Compound & Space group & Case & Theory & Remark & E_vac − E_CBM [eV] \\
\hline
monoclinic CsLiPbSe2 & C2/m & (1 1 0) slab, 8.6-Å-thick slab & HSE03+SOC & - & 2.02 \\
orthorhombic BiAsS3 & Pnma & (0 1 0) slab, 5.7-Å-thick slab & LDA & - & 4.83 \\
stannite copper cadmium germanium selenide & - & (1 0 0) slab, 8.6-Å-thick slab & PBEsol & - & 4.76 \\
trigonal InAl3N2P2 & P3m1 & (11-20) slab, 5.3-Å-thick slab & HSE06 & - & 3.90 \\
ScGaAl2O6 & P-3m1 & (10-10) surface, 10.9 Å film & HSE06 & - & 3.03 \\
tetragonal RbAgC2 & P4/mmm & (1 1 0) slab, 12.6-Å-thick slab & PBEsol & - & 2.59 \\
SrNbNO2 & I4cm & (100) surface, 11.1 Å film & HSE06 & - & 2.56 \\
SnS2 (stannic sulfide) & - & 2D sheet & r²SCAN & - & 5.15 \\
orthorhombic SiTe (silicon monotelluride) & Cmc21 & 2D sheet, 2 monolayers & HISS+SOC & - & 3.71 \\
trigonal YCuS2 & P3m1 & (11-20) slab, 3.9-Å-thick slab & HSE06 & - & 2.57 \\
monoclinic Bi4SeTe5 & C2/m & (0 1 0) slab, 4.3-Å-thick slab & PBEsol & - & 4.63 \\
perovskite LuGaO3 & Pnma & (100) surface, 8.3 Å film & SOGGA & - & 3.67 \\
monoclinic Pb4SSe3 & C2/m & (0 1 0) slab, 4.3-Å-thick slab & SCAN & - & 3.17 \\
monoclinic Ba2HgPSb & P21/m & (1 0 0) slab, 7.6-Å-thick slab & HSE06 & - & 2.29 \\
triclinic LuMoO4Cl & P-1 & (0 1 0) slab, 11.9-Å-thick slab & HISS+SOC & - & 4.90 \\
monoclinic Sc4BBrCl4 & C2/m & (0 1 0) slab, 3.6-Å-thick slab & vdW-DF3-opt2 & - & 3.25 \\
monoclinic Bi2O2Se (bismuth oxyselenide) & C2/c & (1 0 0) slab, 12.4-Å-thick slab & BEEF-vdW & - & 3.08 \\
rhombohedral InGa4PAs4 & R3m & (11-20) slab, 8.1-Å-thick slab & vdW-DF3-opt1 & - & 4.11 \\
rhombohedral CaBi2S4 & R-3m & 2D sheet, 2 monolayers & PBEsol+D3 & - & 4.95 \\
Cd4ZnS5 & - & (010)-oriented film, roughly 10 Å in thickness, a {110} face of the cubic parent, outermost sulfur substituted with tellurium & r²SCAN & - & 3.78 \\
MnTeMoO6 & - & neutral missing manganese atom (v_Mn) in a sheet, periodic cell with 36 atoms & r²SCAN & doubtful & 6.03 \\
hexagonal Hf2N2Se & P63/mmc & (11-20) slab, 3.6-Å-thick slab & HISS & - & 4.07 \\
rhombohedral AcFBrI & R3m & 2D sheet, 2 monolayers & HSEsol & doubtful & 2.83 \\
trigonal YHBrI & P-3m1 & 2D sheet, 3 monolayers & r2SCAN+rVV10 & doubtful & 2.70 \\
rhombohedral Zr3TiS8 & R-3m & 2D sheet, 2 monolayers & rVV10 & - & 5.79 \\
orthorhombic AuAsTe & Pca21 & 2D sheet, number of layers: 1 & v2-sregTM & - & 4.05 \\
monoclinic Na2UO3 & C2/m & (0 1 0) slab, 5.1-Å-thick slab & HISS & - & 1.54 \\
orthorhombic In4GaAsSb4 & Imm2 & (1 0 0) slab, 9.0-Å-thick slab & r²SCAN & - & 3.98 \\
monoclinic Pb3Zn2S2Te3 & Cm & (0 1 0) slab, 4.1-Å-thick slab & HSE06 & - & 3.22 \\
tetragonal NaTlO2 & I41/amd & (1 0 1) slab, 12.8-Å-thick slab & HSE06 & - & 3.29 \\
hexagonal Ca2Zn2SiGe & P-6m2 & (11-20) slab, 4.2-Å-thick slab & HSEsol & - & 3.00 \\
orthorhombic Ba2HgAsBi & Cmc21 & (1 0 0) slab, 7.2-Å-thick slab & r²SCAN & - & 2.62 \\